{"formula": "fluorinated β-Ga2O3(010), with 11.6 F per nm²", "case": "ligand transfer F* + Ga(NMe2)3 → NMe2* + GaF(NMe2)2, which hands NMe2 to a top Ga atom (originally bonded to 3 F and 2 O), 1.37 nm² cell", "xc": "r²SCAN+rVV10", "remark": "the surface is metastable, as it has a lower form", "interatomic N-Ga distance in the activated complex (bond made by the reaction) [Å]": 1.92, "interatomic Ga-F distance in the activated complex (bond made by the reaction) [Å]": 1.86, "gallium-nitrogen distance in the transition-state geometry, for the bond that breaks [Å]": 2.82, "F-Ga distance at the transition state, a bond that the reaction breaks, shorter of two [Å]": 1.87, "r‡(F-Ga), longer of two cleaved bonds [Å]": 4.10, "lower bound for the TS imaginary mode (magnitude) [cm^-1]": 89}
{"formula": "Ni(111) with an adatom", "case": "reaction NiCl2(N2H4)* + N2H4(g) → NiCl2(N2H4)2* at the added Ni atom (originally bonded to 3 Ni), 1.30 nm² cell", "xc": "r²SCAN+rVV10", "remark": "not checked against measurements; a state may be metastable", "reaction energy ΔE for taking up the ligand [eV]": -1.55}
{"formula": "zinc-blende GaAs", "sg": "F-43m", "case": "Ir substitutional on Ga, spin-polarized, total moment 0 μB at charge state +2 and 1 μB at charge state +1", "xc": "r2SCAN meta-GGA", "remark": "such values missed their lab check", "ΔE_rel at q = +2, initial geometry q = +1 [eV]": 0.12, "Huang–Rhys factor for lattice relaxation after the charge-state change +1 → +2, evaluated in charge state +2": 8.6, "1D effective phonon energy ħΩ, charge +2, +2/+1 CCD [meV]": 13, "ΔE_rel at q = +1, initial geometry q = +2 [eV]": 0.13, "Huang–Rhys factor for lattice relaxation after the charge-state change +2 → +1, evaluated in charge state +1": 8.8, "1D effective phonon energy ħΩ, charge +1, +2/+1 CCD [meV]": 14}
{"formula": "the reaction Ni(Me-amd)2* → Ni(Me-amd)* + Me-amd* on Al-terminated Ni2Al3(10-11)", "case": "Me-amd: N,N'-dimethylacetamidinate", "xc": "r²SCAN+rVV10//rev-vdW-DF2", "remark": "the same calculation in rev-vdW-DF2 missed its lab check; no saddle, as the path falls straight to the products", "energy of the highest point on the proposed path relative to the adsorbed reactant [eV]": 0.10, "peak energy of the proposed reaction pathway with respect to the gaseous reactant [eV]": -5.53}
{"formula": "a-InGaO (In:Ga = 2:1)", "case": "O atom (bonded to 2 In and 1 Ga; 2.78 Å from the defect) at an O vacancy holding one H (charge -1; as H on metal; the missing O was bonded to 1 In and 2 Ga; nearest metals Ga at 1.8 Å, Ga at 2.0 Å, In at 2.4 Å, Ga at 2.8 Å and In at 3.1 Å)", "xc": "r2SCAN meta-GGA", "remark": "not checked against measurements; a learned potential made the glass; it may ionize in a larger cell; metals trap two of the electrons, and in HSE06 such forms are almost never as stable as charge +1; without the cell's charged background, about 0.2 eV higher per unit of positive charge; with the core hole its sign may differ", "initial-state oxygen 1s core-electron binding energy minus its mean value in the film without defects [eV]": -0.16, "O 1s binding energy shift in the initial-state approximation, relative to the same atom without the defect [eV]": -0.09}
{"formula": "2×1-reconstructed Ge(001), otherwise H-terminated", "case": "reaction In(CH3)3(g) → In(CH3)2* + CH3* (dissociative adsorption) at the two atoms of one dimer (bare Ge and bare Ge), surface supercell of 2.56 nm²", "xc": "r²SCAN+rVV10", "remark": "this method missed its lab check on barriers; no saddle was found; the barrier from the intact adsorbed state is unknown", "Ea from the start of the path [eV]": 0.00}
{"formula": "zinc-blende ZnSe", "sg": "F-43m", "case": "vacancy of Se next to interstitial H, charge +1, atom: Se with 4 Zn at 2.37 to 2.49 Å, 4.0 Å from the defect", "xc": "PBEsol ΔSCF on r²SCAN geometries", "remark": "such values missed their lab check, which had only other elements", "Se 3d core-level shift relative to the perfect crystal [eV]": 0.45}
{"formula": "shorted FeCAP made of (111)-oriented Pca21 Hf0.5Zr0.5O2 and Ru(0001) electrodes", "case": "6 cation planes thick, ordered alloy, hcp Ru strained to fit the film, abrupt single-domain model, polarization counted from cubic fluorite, with In in place of all the outermost cations and 1/2 O removed for each outermost cation at its top interface, polarized away from the top interface", "xc": "r²SCAN+rVV10", "remark": "the same calculation in HSE06 missed its lab check", "electron barrier Φe at the interface with negative bound polarization charge [eV]": 2.67, "electron barrier height for polarization directed toward the interface [eV]": 2.01, "Schottky barrier for holes ΦBp (P away from the contact) [eV]": 1.87, "hole barrier Φh at the interface with positive bound polarization charge [eV]": 2.53}
{"formula": "(0001) surface of AlN with three fluorine atoms for every four outermost aluminum atoms", "case": "O atom (bonded to H and C, and to Al of the surface; donating an H bond to F) of intact adsorbed MeOH, θ = 1.00 nm⁻²", "xc": "PBEsol ΔSCF on r²SCAN+rVV10 geometries", "remark": "not checked against measurements; the slab has an unscreened polarization field; a bond of the surface opens", "ΔBE(O 1s) vs. O bonded to H and C in MeOH(g) [eV]": 0.91}
{"formula": "otherwise H-passivated (110) surface of Si", "case": "band of the rock of BH2 bonded to two Ge (mixed with the twist of BH2 bonded to two Ge; one mode per cell) at the reacting site after the step B2H6(g) → BH3* + BH3(g) (at two bonded surface atoms (bare Ge and bare Ge)), simulation cell of 1.3 nm²", "xc": "DFT (PBEsol)", "remark": "not checked against measurements; the product may have lower forms; rough, from few k-points", "integrated IR absorption intensity per cell, summed over both in-plane polarisations [km/mol]": 130}
{"formula": "elementary step NH3* ⟶ NH2* + H* on a Ru(10-15) surface precovered with 2,4-dimethylpentadienyl (C7H11) at 1.2 nm⁻²", "case": "1.69 nm² cell, dmpd: 2,4-dimethylpentadienyl", "xc": "RPBE//rev-vdW-DF2", "forward activation barrier from the adsorbed reactant [eV]": 1.12, "reverse activation barrier from the separately adsorbed products [eV]": 1.61}
{"formula": "AuAl2", "sg": "Fm-3m", "case": "Ir substitutional on Au, chemical potentials bounded by the elemental phases or spontaneous vacancy formation, competing compounds not considered", "xc": "optB86b-vdW on r²SCAN geometries", "remark": "not checked against measurements", "Ir impurity formation energy in the Au-rich limit, referenced to bulk Ir [eV]": -1.10, "Ir impurity formation energy in the Al-rich limit, referenced to bulk Ir [eV]": -2.42}